Calculated properties

| Formula | Symmetry | Case | Method | Remark | Result |
|---|---|---|---|---|---|
| α-cristobalite SiO2(101) surface with 4.9 NH2 groups per nm² | - | etch step (*O)SiF3 + Cl2(g) → *OCl + SiClF3(g) (Cl2 breaking the last Si-O back bond; once the site has reacted with 2 HF), 1.63 nm² surface cell | rev-vdW-DF2//r2SCAN+rVV10 | not checked against measurements; the surface is metastable, as it has a lower form | adsorption energy of the pre-reaction complex (negative if exothermic) -0.56 eV; energy of the separated products relative to the separated reactants 1.43 eV; reaction energy before product desorption (relative to isolated reactants) 1.16 eV; desorption energy of the gas-phase product 0.27 eV |
| the reaction Si2H6* → 2 SiH3* on Si-terminated Mo3Si(110) precovered with 7.4 Br per nm² | - | 1.35 nm² cell | harmonic transition-state theory on optB88-vdW//rev-vdW-DF2 | the same calculation in rev-vdW-DF2 missed its lab check on clean surfaces' barriers; the layer rearranges into a higher form than its reference, and a lower one may exist; an adsorbed state may be short-lived; the saddle has no imaginary mode on a rigid slab; the saddle is mainly another motion than the bond's breaking | log10 of the reverse rate coefficient in s⁻¹ per surface site at 300 °C, for unit coverages of the reacting species -9.5 |
| AlN | P63mc | V substituting for Al at a c-type threading screw dislocation (TSD), Burgers vector b = [0001], ξ ∥ [0001], most stable core structure found, defect spacing of 10.0 Å along the dislocation line | HSE06 on r2SCAN geometries | the same calculation in r2SCAN missed its lab check in Si | E_b to the dislocation (q = 0, E_b > 0 attractive) 1.37 eV; E_b to the dislocation (q = +2, E_b > 0 attractive) 2.05 eV; E_b to the dislocation (q = +1, E_b > 0 attractive) 1.46 eV; E_b to the dislocation (q = -1, E_b > 0 attractive) 3.01 eV |
| thermal ALD of NiAl on Al-terminated NiAl(100) from Ni(dmap)2, then Al(C2H5)3 | - | doses: 10 Pa for 2 s then 100 Pa for 10 s, with 5 s purges, dmap: 1-dimethylamino-2-propoxide | a mean-field microkinetic model on r2SCAN+rVV10//rev-vdW-DF2 (worse than guessing on published processes) | this model missed its lab check; growth from the precursor alone may be false; the precursor already loosens a ligand as it lands; the model has no sink for the precursor's carbon, so any that stays limits growth; saturation is unsure, as dense layers rebuild the surface; unlimited, CVD-like growth from an endless supply of gas, off the film's composition, with solid Al2O3 favoured | net Al gain per ALD cycle at a substrate temperature of 100 °C 7.1 atoms/nm²; net Ni gain per ALD cycle at a substrate temperature of 100 °C 18 atoms/nm² |
| cleavage of the Si–N bond by aqueous F⁻ in the SiF3-NHCH3 cluster model of SiCN | - | microsolvated by 3 extra waters, 1 mol/L etchant, associative route | ωB97M-V/C-PCM//B3LYP-D4 | this method missed its lab check; the change with temperature is unreliable; ωB97M-V's Si-N barriers are far below those from measured etch rates | base-10 logarithm of the per-bond Eyring rate in s⁻¹ at 80 °C and an etchant concentration of 1 mol L⁻¹ 6.8 |
| rutile TiO2 | P42/mnm | Pd-on-Ti substitution, charge +2, spin 1, about Cs symmetry, nucleus: O with 3 Ti at 1.91 to 2.04 Å, 2.76 Å from the atom with the most spin, mean of 4 alike | HSE06 hybrid DFT | a lower, rearranged state exists | ¹⁷O isotropic hyperfine coupling constant -1.51 MHz; ¹⁷O dipolar hyperfine coupling T (A∥ = a_iso + 2T) -1.89 MHz; ¹⁷O quadrupolar coupling constant C_Q 1.46 MHz; asymmetry parameter of the electric-field-gradient (EFG) tensor 0.81; net unpaired spin inside the atomic Voronoi polyhedron 0.019 electrons; s-orbital spin population in the atom's PAW sphere 0.001 electrons |
| substitutional W on the Cu site at the coincidence-site interface of Al-terminated θ-CuAl2(001) and O-terminated α-quartz SiO2(0001) | - | 1 solute per 1.08 nm², 3:5 surface unit cell match, twist angle 15°, SiO2 strain 3.5% and -0.4% | RPBE | not checked against measurements; an idealized interface, with no sites tried inside the SiO2; the partner has distorted | solute segregation energy to the energetically preferred site from a substitutional site in bulk CuAl2 (negative if bound) -0.98 eV |
| the reaction CH3Br* → CH3* + Br* on Mo/Si-terminated tetragonal MoSi2(110) | - | - | harmonic transition-state theory on optB88-vdW//rev-vdW-DF2 | the same calculation in rev-vdW-DF2 missed its lab check on barriers | log10 k_fwd (s⁻¹) at 200 °C 5.6; log10 k_fwd (s⁻¹) at 300 °C 6.9; log10 k_fwd (s⁻¹) at 400 °C 7.8; log10 of the reverse rate coefficient in s⁻¹ per surface site at 300 °C, for unit coverages of the reacting species -2.8; log10 of the reactive uptake coefficient per gas-surface collision at T = 300 °C -1.2 |